Calculated properties

Task: estimate the SevenNet-l3i5 (machine-learned potential) result for monoclinic PbTa₂O₆ (space group C2/m, No. 12).
Answer: ΔHf -2.51 eV per atom

Q: What does r²SCAN-L give for trigonal MgZn₅S₃Se₃ (space group P3m1, No. 156)?
A: The ΔHf is -0.96 eV per atom.

Q: What does r²SCAN+D3(BJ) give for orthorhombic ScAlO₂Cl₂ (space group Pmm2, No. 25)?
A: The ΔHf is -2.93 eV per atom.

Q: What does HSE06 give for LaNiZnGe2 (space group I-4m2) (remark: doubtful: it includes the strain energy of another functional's geometry)?
A: The ΔHf is -0.67 eV per atom.

Task: estimate the HSE06 result for rhombohedral MgCdZnO₃ (space group R3m, No. 160).
Answer: ΔHf -1.72 eV per atom

Q: What does SCAN give for tetragonal YScSn (space group P4/nmm, No. 129)?
A: The ΔHf is -0.78 eV per atom.

Task: estimate the optB86b-vdW result for tetragonal WCuPtNi (space group I4̄m2, No. 119).
Answer: ΔHf -0.01 eV per atom

Task: estimate the PBEsol result for monoclinic Pt₃Si.
Answer: ΔHf -0.55 eV per atom
Experimentally, Pt3Si (phase not stated) has a formation enthalpy of -211 kJ/mol (298 K).

Task: estimate the HSE06 result for MgZn3Te3Se (space group Amm2).
Answer: ΔHf -0.74 eV per atom

Q: What does r2SCAN give for hexagonal Sc₃Ru₃Ge₂Si (space group P6̄2m, No. 189)?
A: The ΔHf is -0.97 eV per atom.

Q: What does HSE06 give for Ge2Pb5C (space group Pmm2) (remark: doubtful: it relaxed to a cell whose proportions differ from the given one's by over 8%)?
A: The ΔHf is 0.47 eV per atom.

Q: What does SevenNet-0 (machine-learned potential) give for rhombohedral SnPbO₃ (space group R3, No. 146)?
A: The ΔHf is -1.25 eV per atom.

Q: What does r2SCAN give for Ag2Tl (space group Cm)?
A: The ΔHf is 0.12 eV per atom.

Task: estimate the r²SCAN+rVV10 result for monoclinic K₂GaScO₄ (space group P2/m, No. 10).
Answer: ΔHf -2.50 eV per atom

Q: What does r²SCAN+SOC give for orthorhombic IrRu₃ (space group Pmmm, No. 47)?
A: The ΔHf is 0.03 eV per atom.

Task: estimate the r2SCAN result for Li2HgTe2 (space group I4/mmm).
Answer: ΔHf -0.64 eV per atom

Q: What does PBEsol give for rhombohedral Sc₂SbAsO₆ (space group R3m, No. 160)?
A: The ΔHf is -2.41 eV per atom.

Q: What does r2SCAN give for rhombohedral Cd₂HgO₃ (space group R3̄m, No. 166)?
A: The ΔHf is -0.98 eV per atom.

Q: What does r²SCAN+rVV10 give for tetragonal AlNbO₄ (space group I4₁md, No. 109)?
A: The ΔHf is -3.09 eV per atom.

Q: What does WC give for tetragonal AgCuTlInS₄ (space group I4̄, No. 82) (remark: doubtful: it includes the strain energy of another functional's geometry)?
A: The ΔHf is -0.33 eV per atom.

Q: What does PBEsol give for rhombohedral Hf₂CS (space group R3m, No. 160)?
A: The ΔHf is -1.43 eV per atom.

Q: What does PBEsol+D3 give for BaSr3Te4 (space group Pm-3m)?
A: The ΔHf is -1.84 eV per atom.

Q: What does RPA@r²SCAN give for cubic ZrRuNiAl (space group F4̄3m, No. 216) (remark: doubtful: it includes the strain energy of another functional's geometry)?
A: The ΔHf is -0.60 eV per atom.

Task: estimate the PBEsol result for Ba3Sr3Zn2 (space group Immm).
Answer: ΔHf -0.07 eV per atom

Q: What does BEEF-vdW give for MoRu3Al2 (space group Cmmm)?
A: The ΔHf is -0.48 eV per atom.

Q: What does PBEsol give for ilmenite-type LiAsO₃ (space group R3̄, No. 148)?
A: The ΔHf is -1.69 eV per atom.

Task: estimate the PBEsol result for cubic ordered Mg₀.₅Cd₀.₅In₂O₄ (space group F4̄3m, No. 216).
Answer: ΔHf -1.71 eV per atom

Task: estimate the optB88-vdW result for orthorhombic Ti₆Nb₃NiPd₂ (space group Cmmm, No. 65) (remark: doubtful: it includes the strain energy of another functional's geometry).
Answer: ΔHf -0.29 eV per atom

Q: What does PET-OMAD-S (machine-learned potential) give for rhombohedral TiV₂C₂ (space group R3̄m, No. 166)?
A: The ΔHf is -0.70 eV per atom.

Task: estimate the PBEsol result for Sr2PbO4-type Cd₂SnO₄.
Answer: ΔHf -1.39 eV per atom

Task: estimate the PET-MAD-S 1.6 (machine-learned potential) result for tetragonal Rh₂PdSb (space group I4/mmm, No. 139).
Answer: ΔHf -0.30 eV per atom

Task: estimate the WC result for monoclinic ordered InSb₀.₂₅P₀.₇₅ (space group Cm, No. 8) (remark: doubtful: it includes the strain energy of another functional's geometry).
Answer: ΔHf -0.14 eV per atom